Relaxed structures from a DFT study of Ni on Mg's site in MgZn3Se4 (P-43m)

They can include metastable forms and reference structures, such as a clean host or a free molecule. Learned potentials proposed many of the starting structures, and made any amorphous part.

A periodic cell (Mg5NiSe24Zn18, charge +1, atomic moments summing to 2.5 μB), relaxed in r2SCAN:
48
Lattice="-5.7376 -5.7376 5.7376 -5.7376 5.7376 5.7376 -5.7376 0 -11.4751" pbc="T T T"
Zn -8.585 0.046 -8.617
Se -7.224 1.502 -7.186
Zn -8.614 -2.874 -5.777
Mg -5.753 0.005 -5.713
Zn -8.626 2.9 -5.702
Se -10.106 -4.353 -4.373
Se -7.231 -1.5 -4.275
Se -10.005 1.465 -4.272
Zn -11.503 -2.88 -2.886
Zn -8.603 -0.014 -2.868
Zn -2.852 -0.028 -2.853
Zn -11.425 2.895 -2.89
Zn -5.733 2.856 -2.866
Se -7.225 -4.282 -1.505
Se -10.003 -1.509 -1.495
Se -4.29 -1.456 -1.468
Se -12.937 1.501 -1.507
Se -7.206 1.458 -1.472
Se -10.012 4.289 -1.461
Se -15.84 -1.361 -1.37
Zn -8.604 -2.892 -0.005
Mg -11.461 0.004 -0.037
Mg -5.751 0.002 0.032
Ni -0.008 0.005 0.006
Zn -8.601 2.86 -0.007
Se -1.383 -1.37 1.382
Se -9.983 -4.283 1.495
Se -12.924 -1.458 1.459
Se -7.206 -1.511 1.49
Se -9.995 1.458 1.458
Se -4.282 1.501 1.501
Se -7.196 4.287 1.453
Zn -14.356 -0.026 2.843
Zn -5.703 -2.883 2.875
Zn -8.605 -0.013 2.86
Zn -11.473 2.852 2.852
Zn -5.774 2.902 2.888
Se -4.246 -1.458 4.239
Se -9.975 -1.501 4.269
Se -7.202 1.465 4.267
Se -7.109 -4.354 4.369
Mg -11.455 0.007 5.705
Mg -5.737 -0.007 5.736
Zn -8.585 2.899 5.686
Zn -8.595 -2.879 5.769
Se -7.229 -1.455 7.229
Se -9.98 1.502 7.182
Zn -8.627 0.036 8.613
